DFT results

defect complex V_O + 2 F near the heterointerface of an amorphous HfO₂ film on amorphous In₂O₃, 5.4 Å into the a-HfO₂ from interface 1 by HISS (remark: one site in one model; shallow levels aren't counted) -> stable charge q between the valence and conduction band edges of a-In₂O₃ 0.00 e